Pa2H2SeS (space group P-3m1) was studied in r²SCAN, where its density of electronic states at ε_F equals 0.63 per eV per atom. Within r²SCAN, BaRhZnGa (space group R3m) is found to have a density of electronic states at ε_F of 0.58 per eV per atom. Within r²SCAN, intermetallic Y4InGa (space group P2_1/m) is found to have a density of electronic states at ε_F of 0.40 per eV per atom. Within r²SCAN, Sr10InRu4O20 (strontium indium ruthenium oxide) (space group I4/m) is found to have a density of electronic states at ε_F of 0.053 per eV per atom. La3Ag2 (space group I4/mmm) was studied in r²SCAN, where its density of electronic states at ε_F equals 0.95 per eV per atom. Sn3AsSCl (space group P2_1/m) was studied in r2SCAN+rVV10, where its density of electronic states at ε_F equals 0.006 per eV per atom. Within r²SCAN, intermetallic Sr3Mg4Ga4 (space group Immm) is found to have a density of electronic states at ε_F of 0.48 per eV per atom. Within r²SCAN, intermetallic CaV2Al20 (space group Fd-3m) is found to have a density of electronic states at ε_F of 0.30 per eV per atom. Within r²SCAN, intermetallic Mg2TiAu3 (space group P4/mmm) is found to have a density of electronic states at ε_F of 0.45 per eV per atom. Within r²SCAN, Sc5Ni2Si (space group I4/mcm) is found to have a density of electronic states at ε_F of 0.94 per eV per atom. intermetallic V6MoRu (space group Amm2) was studied in r²SCAN, where its density of electronic states at ε_F equals 1.04 per eV per atom. La2Pd4ZnP3 (lanthanum palladium zinc phosphide) (space group P-4m2) was studied in r²SCAN, where its density of electronic states at ε_F equals 0.46 per eV per atom.